With r²SCAN+U, we obtain for TiGeMoO6 in #7 (remark: the magnetic order is undecided) a largest atomic moment of 1.11 μB, a magnetisation of 0.25 T and a lead of parallel spins over the best other order of 0.0 meV per magnetic atom.
Calculations on Rh2Co in #62 with r2SCAN yield a density of 11.24 g/cm³, an energy above competing phases of 33 meV/atom, a cohesive energy of 5.19 eV/atom and a states at Fermi level of 0.80 per eV per atom.
With r2SCAN, we obtain for Cs9MgI11 in P63 a net magnetic moment of 0.00 μB per atom.
With r2SCAN, we obtain for BiMn3Zr2 in #194 a net magnetic moment of 0.00 μB per atom.
Calculations on SiP2N4S in #9 with r²SCAN+rVV10 yield a formation energy of -0.51 eV per atom.
Calculations on Sn3AlInN4 in #156 with r²SCAN+rVV10 yield a formation energy of -0.29 eV per atom.
Calculations on RhSc3Mn2Na4S10 in #156 with r2SCAN yield a formation energy of -1.61 eV per atom.
With r2SCAN, we obtain for ScY9B14O3 in #156 a formation energy of -1.20 eV per atom.
With r²SCAN+U, we obtain for Zn2VO9P2 in #108 a shear modulus of 27 GPa and a Young's modulus of 73 GPa.
Calculations on CdY2S4 in #119 with HSE06 yield a computed band gap of 1.61 eV.
Calculations on VFeO3 in #33 with r2SCAN yield a gain of a non-collinear order over the lowest collinear one of 0.0 meV per magnetic atom, a gain of a non-collinear order with the crystal held of 0.0 meV per magnetic atom, a gain of a non-coplanar order over the lowest flat or collinear one of 0.0 meV per magnetic atom, a gain of the lowest order found, collinear or not, over the try's own of 0.0 meV per magnetic atom, a net moment per magnetic atom with spins free to turn of 0.00 μB and a magnetisation with spins free to turn of 0.00 T.
With r2SCAN, we obtain for TiHf2O6 in #15 a formation energy of -3.59 eV per atom.
With r2SCAN, we obtain for AlCa2AsO6 in #9 (nonmagnetic calculation) a computed band gap of 2.58 eV.
Calculations on Cr3TiEuAs5 in #187 with r2SCAN yield a formation energy of -0.73 eV per atom.
With HSE06, we obtain for NaBaAlWO6 in P4/nmm a computed least direct gap of 4.06 eV.
With r2SCAN, we obtain for NaNi4O8 in C2/m a bulk modulus of 150 GPa.